Computed values

Calculations on LiHCO2·H2O (space group Amm2) (wavelength: 532) with crystal optics for second-harmonic generation (r²SCAN's bands, shifted to HSE06's gap) yield a 532 nm birefringence of 0.183 and a minimum phase-matchable second-harmonic wavelength λSH of 194 nm. Calculations on InCdBaH (space group P4/nmm) with rev-vdW-DF2 yield a mean atomic volume of 25.1 Å3/atom. Calculations on antiperovskite SnSc3C with DFT-PBE yield a net magnetic moment μ of 0.00 μB/atom. With DFT (r2SCAN), we obtain for TiBaN2 (space group P4/nmm) an electronic contribution to the dielectric constant of 7.67. With r²SCAN+D4, we obtain for α-TiNI a net magnetic moment μ of 0.00 μB/atom. With DFT (r2SCAN), we obtain for MgGeTeO6 (space group P312) a mean atomic volume of 10.8 Å3/atom. Calculations on Cd2SiS4 (space group I-42m) with DFT (r2SCAN) yield a formation energy of -0.80 eV atom⁻¹. With DFT (r2SCAN), we obtain for NiLuSi3 (space group Cmmm) a current spin polarisation (positive for majority spin) of 0.0 %, a minimum plasma frequency over all directions of 2.73 eV, a free-carrier plasma frequency along the direction where it is highest of 5.16 eV, a ρλ product of 19.5 10⁻¹⁶ Ω m², a ρλ along the best axis of 14.8 10⁻¹⁶ Ω m² and a ρλ along the worst axis of 47.0 10⁻¹⁶ Ω m².